{"formula": "B4 ZnO", "case": "Cu_Zn-H_i pair, charge +1, Cs symmetry, local vibrational mode: the 2nd highest of 4, a bend or wag of H across its bond to O", "xc": "PBEsol at r²SCAN's lattice", "harmonic wavenumber [cm⁻¹]": 701}
{"formula": "gaseous Pt(iPr-fmd)2", "case": "iPr-fmd: N,N'-diisopropylformamidinato", "xc": "PBE0-D3(BJ)", "minimum Pt-N distance from the central atom to a ligand [Å]": 2.038, "d_max(Pt-N), center to ligand [Å]": 2.067, "intrinsic atomic orbital charge on the central Pt [e]": 0.61, "Bader charge of the central Pt atom [e]": 0.73}
{"formula": "4H-SiC", "case": "B_Si-P_Si pair, 4H polytype, charge 0, on the Si site with 4 C at 1.89 to 1.90 Å and the Si site with 4 C at 1.88 to 1.89 Å, atom: B with 4 C at 1.74 to 1.84 Å, part of the defect", "xc": "HSE06 ΔSCF on r²SCAN geometries", "remark": "such values missed their lab check, which had only other elements", "B 1s XPS chemical shift vs. B on the Si site (q = -1) [eV]": 0.52}
{"formula": "dissociative attachment of a free electron to IrH2Cl (gas phase, products IrH2⁻ and Cl)", "xc": "PBE0-D3(BJ)//ωB97X-D3(BJ)", "remark": "not checked against measurements; a ground state's spin is unsure", "thermodynamic threshold (T = 0 K) [eV]": 2.60}